Al (Fm-3m, cubic), random distribution of Co on the Al sublattice, 2.9 defects per 100 lattice sites, initialized ferromagnetically, no phonons, orientationally averaged, Mott two-current model without spin mixing / r²SCAN + Kubo-Greenwood on PBEsol geometries (remark: spin mixing could raise it; this functional tends to overestimate metals' moments) / residual resistivity: 9.1 μΩ cm / residual resistivity per defect concentration: 3.2 μΩ cm per % of sites
amorphous 1:4:1 indium-gallium-zinc oxide, O atom (neighbours Ga at 1.81 Å (which has 4 O), In at 2.08 Å (5 O), In at 2.15 Å (6 O); 2.93 Å from the defect) at an O vacancy holding one H (charge -1; as H on metal; the missing O was bonded to 1 In, 2 Ga and 1 Zn; nearest metals Zn at 2.1 Å, In at 2.2 Å, Ga at 2.2 Å, Ga at 2.8 Å and Zn at 3.1 Å) / HSE06 ΔSCF on r²SCAN geometries (remark: not checked against measurements; a learned potential made the glass; it may ionize in a larger cell; metals trap two of the electrons, and in HSE06 such forms are almost never as stable as charge +1; without the cell's charged background, about 0.2 eV higher per unit of positive charge) / core-level O 1s binding-energy shift (relative to its element's mean in the defect-free film): -0.90 eV
HfO2 (Pca21), W on Hf's site, charge -1, spin 3/2, about C1 symmetry, nucleus: W with 6 O at 2.07 to 2.23 Å, part of the defect and with the most spin / PBEsol on HSE06 geometries (remark: transition-metal guests' couplings missed their lab check; much of the isotropic part may be the PAW potential's error; the PAW potential made test molecules' isotropic parts too large; the electron may be partly the host's own; the orbital term is left out, and may be large; the isotropic part lacks core polarization) / isotropic ¹⁸³W hyperfine coupling a: -82.0 MHz
HfO2/SiO2 gate stack on Si(001), O atom (bonded to 1 Si at 1.69 Å and 2 Hf at 1.99 to 2.32 Å; 2.0 Å from the defect's centre; 0.3 Å into the amorphous SiO2 from the SiO2/HfO2 interface nearest the channel's upper face) at an O vacancy (charge 0; 0.5 Å into the amorphous SiO2 from the SiO2/HfO2 interface nearest the channel's upper face) in a stack / HSE06 ΔSCF (remark: atoms' shifts narrowly missed their lab check; one small model of the interface; a final state kept from drawing electrons into an empty level) / core-level O 1s binding-energy shift (relative to the mean line inside the amorphous SiO2 on the channel's upper face without the defect): 0.27 eV
hydroxylated alpha-phase Al2O3 (0001) with 15.3 × 10¹⁴ bridging OH groups per cm², W atom (in Cl4W; bonded to 4 Cl, and to O of the surface) of the adsorbed product of the step O-H* + WCl5 → O-WCl4* + HCl, coverage = 0.73/nm2 / HSE06 ΔSCF on r²SCAN+rVV10 geometries (remark: not checked against measurements; the product may have lower forms; less sure, as electrons probably drifted into a level that the hole pulls down; about the mean of a spin-split line; less sure for a transition metal in a compound) / core-level W 4f7/2 binding-energy shift (relative to W bonded to 6 F in gaseous WF6): -6.98 eV
the reactant complex of the gas-phase oxygen transfer IrCl3 + N2O → IrOCl3 + N2, triplet / PW6B95-D3(BJ)//ωB97X-D3(BJ) (remark: not checked against measurements; strong spin-orbit coupling is left out) / enthalpy at 298 K relative to the separated reactants: -33.2 kJ/mol
quartz (SiO2) (P3_221, trigonal), P-H pair (P(Si)–H(i)), μ_tot(q = +1) = 1 μB, μ_tot(q = 0) = 0 μB, q = 0 in a metastable atomic configuration / DD-r²SCAN (remark: it has rearranged away from the named sites; one charge is never the lowest (negative U)) / mass-weighted displacement ΔQ between the charge states (+1/0): 3.13 amu^½ Å / largest displacement of an atom between the charge states (+1/0): 0.71 Å
gaseous CrCp(CO)(NO), name: carbonyl(cyclopentadienyl)(nitrosyl)chromium / G0W0@ωB97X-D3(BJ)//ωB97X-D3(BJ) (remark: not checked against measurements; spin-contaminated) / binding energy of occupied level 19 (counted from the highest, with levels of like energy grouped): 18.3 eV / binding energy of occupied level 20 (counted from the highest, with levels of like energy grouped): 19.4 eV / binding energy of occupied level 21 (counted from the highest, with levels of like energy grouped): 20.0 eV / binding energy of occupied level 22 (counted from the highest, with levels of like energy grouped): 21.4 eV / binding energy of occupied level 23 (counted from the highest, with levels of like energy grouped): 22.9 eV / binding energy of occupied level 24 (counted from the highest, with levels of like energy grouped): 27.3 eV
clean Si(001)-2×1, with its top layer of As, neutral Ga atom on Si's site, 2.36 nm² cell / RPBE//r²SCAN+rVV10 (remark: r2SCAN+rVV10 missed its lab check) / segregation energy from the ninth atomic layer to the second atomic layer (negative if favourable): -0.39 eV / segregation energy from the ninth atomic layer to the third atomic layer (between the dimer rows) (negative if favourable): -0.22 eV / segregation energy from the ninth atomic layer to the fourth atomic layer (between the dimer rows) (negative if favourable): -0.12 eV / segregation energy from the ninth atomic layer to the fourth atomic layer (under a dimer row) (negative if favourable): 0.14 eV / segregation energy from the ninth atomic layer to the sixth atomic layer (negative if favourable): -0.02 eV
4H-SiC(11-20) with an adlayer of H, reaction NH3(g) + H* → NH2* + H2(g) (exchange with a surface group; the two bonds swap partners) at a surface Si atom, simulation cell of area 1.07 nm² / HSE06-D3(BJ)//r²SCAN+rVV10 (remark: not checked against measurements) / adsorption energy before reaction (negative if bound): -0.19 eV / reaction energy (from the separated reactants to the separated products): -0.34 eV / reaction energy (from the separated reactants to the adsorbed products, before desorption): -0.40 eV / desorption energy of the gaseous product: 0.06 eV
AlN(0001) with 75% F coverage relative to the top-layer Al sites, surface Al atom (bonded to F and 3 N; 1.7 Å below the adsorbate-free surface's top heavy atom) beside intact adsorbed SiH4, coverage = 1.00/nm2 / r²SCAN ΔSCF on r²SCAN+rVV10 geometries (remark: its lab check passed, but had no case like this; the slab has an unscreened polarization field; the slab's own field lowers the top's lines by roughly 0.55 eV against the substrate's; its calibration, in a metal, may not carry over; a bond of the surface opens) / core-level Al 2p3/2 binding energy (from the vacuum level of the adsorbate-free surface, calibrated to one measured line): 79.73 eV
bimolecular oxidative-addition reaction between RhCl3(g) and CH4(g) producing RhH(CH3)Cl3(g) / ωB97X-D3(BJ) (remark: a ground state's spin is unsure) / Hirshfeld charge on the Rh in the first reactant: 0.47 e
the reaction AlH(N(CH3)3)* → Al(N(CH3)3)* + H* on Al/Cu-terminated θ-CuAl2(101) / harmonic transition-state theory on optB88-vdW//rev-vdW-DF2 (remark: the same calculation in rev-vdW-DF2 missed its lab check on barriers) / log10 of the forward rate constant in s⁻¹ (200 °C): 10.2 / log10 of the forward rate constant in s⁻¹ (300 °C): 10.7 / log10 of the forward rate constant in s⁻¹ (400 °C): 11.1 / log10 of the backward rate constant in s⁻¹ (300 °C, per site at unit coverages): 9.1
InN (P63mc) with C on 1.39% of the In sites (4.5×10²⁰ cm⁻³), periodic array of neutral dopants, at the undoped r2SCAN lattice, site symmetry m, no spin-orbit coupling / TASK on r²SCAN geometries (remark: the same calculation in HSE06 missed its lab check) / rise of the absorption edge (undoped host with as many electrons in rigid bands): 1.279 eV / optical effective mass (undoped host with as many electrons in rigid bands): 0.308 m_e / unscreened plasma energy (undoped host with as many electrons in rigid bands): 1.41 eV
TiI4 on 1 ML H-capped Si(111) (one H atop each top Si), coverage 0.87 × 10¹⁴ cm⁻², molecular state / rev-vdW-DF2//r²SCAN+rVV10 (remark: not checked against measurements) / adsorption energy (negative if bound): -0.44 eV
AlAs (F-43m) with Cd replacing 1.56% of the Al atoms (3.4×10²⁰ cm⁻³), periodic neutral impurities, r2SCAN lattice of the undoped host, spin-orbit coupling neglected / LAK on r²SCAN geometries (remark: not checked against measurements; its carriers are neither clearly free nor bound; the valence band edge is ill-defined) / shift on doping of the lowest level into which the valence band edge splits: -0.188 eV / spectral weight of the lowest level into which the valence band edge splits: 31 % / shift on doping of the second-lowest level into which the valence band edge splits: 0.133 eV / spectral weight of the second-lowest level into which the valence band edge splits: 68 %